Calculated properties

Hf$_{2}$NbRh$_{6}$Zn$_{3}$ in Immm; PBEsol+DMFT; largest persistent d-electron local moment in the paramagnet 0.129 μB; largest instantaneous d-electron local moment 1.680 μB; quasiparticle mass enhancement 1/Z 1.092
ordered Sc$_{0.5}$In$_{0.5}$N in R-3m; PET-OMAD-S (machine-learned potential); lowest zone-center optical phonon frequency (negative if imaginary) 102.8 cm^-1